First-principles data

| crystal | space group | method | net magnetization [Bohr magnetons per atom] |
|---|---|---|---|
| Tl3Mn2VF9 | P-3m1 | r²SCAN+U | 0.20 |
| calcium lanthanum copper oxide CaLa2Cu2O6 | I4/mmm | r²SCAN | 0.00 |
| BrPuTe | Cmcm | r²SCAN+rVV10 | 0.00 |
| Mn-Pd-Zn compound Mn5Pd6Zn | Immm | r²SCAN | 0.00 |
| Cu3F12P | Im-3m | r²SCAN | 0.00 |
| barium rhodium iridium oxide Ba4RhIr2O10 | Cmc21 | r²SCAN | 0.06 |
| NSb3Sc5 | P63/mcm | r²SCAN | 0.10 |
| Hf-Cu-Zn compound Hf4CuZn3 | P4/mmm | r²SCAN | 0.00 |